{"compound": "rock-salt MgS", "space_group": "Fm-3m", "system": "As on S's site", "method": "r2SCAN, against HSE06's band edges", "EC − ED [eV]": 2.84, "acceptor energy level EA measured from the top of the valence band [eV]": 1.47, "ionization energy of the deepest defect level, measured from the nearer band edge [eV]": 1.47, "defect emission peak energy [eV]": 1.67, "classical capture barrier [eV]": 1.05}
{"compound": "kyanite (Al2SiO5)", "space_group": "P-1", "system": "interstitial Zn", "method": "r2SCAN, against HSE06's band edges", "EC − ED [eV]": 1.64, "acceptor energy level EA measured from the top of the valence band [eV]": 6.79, "ionization energy of the deepest defect level, measured from the nearer band edge [eV]": 1.64}
{"compound": "Mg3CdS4", "space_group": "P-43m", "system": "point defect Mn_Mg", "method": "r2SCAN, against HSE06's band edges", "EC − ED [eV]": 3.15, "ionization energy of the deepest defect level, measured from the nearer band edge [eV]": 0.62}
{"compound": "diantimony tritelluride", "space_group": "C2/m", "system": "point defect Cl_i", "method": "r2SCAN+rVV10, against HSE06's band edges", "EC − ED [eV]": 0.42, "acceptor energy level EA measured from the top of the valence band [eV]": 0.10, "ionization energy of the deepest defect level, measured from the nearer band edge [eV]": 0.10}
{"compound": "lutetium orthoaluminate", "space_group": "Pnma", "system": "point defect F_i", "method": "r2SCAN, against HSE06's band edges", "EC − ED [eV]": 5.09, "ionization energy of the deepest defect level, measured from the nearer band edge [eV]": 2.66, "acceptor energy level EA measured from the top of the valence band [eV]": 2.66}
{"compound": "Ag2InGaTe2Se2", "space_group": "C2", "system": "point defect N_i", "method": "r2SCAN+rVV10, against HSE06's band edges", "EC − ED [eV]": 0.85, "ionization energy of the deepest defect level, measured from the nearer band edge [eV]": 0.30}
{"compound": "Mg2C", "space_group": "Fm-3m", "system": "interstitial Si", "method": "r2SCAN, against HSE06's band edges", "EC − ED [eV]": 0.13, "acceptor energy level EA measured from the top of the valence band [eV]": 1.35}
{"compound": "lanthanum dititanate", "space_group": "P21", "system": "point defect Br_i", "method": "r2SCAN, against HSE06's band edges", "EC − ED [eV]": 2.16, "acceptor energy level EA measured from the top of the valence band [eV]": 2.32, "ionization energy of the deepest defect level, measured from the nearer band edge [eV]": 2.16}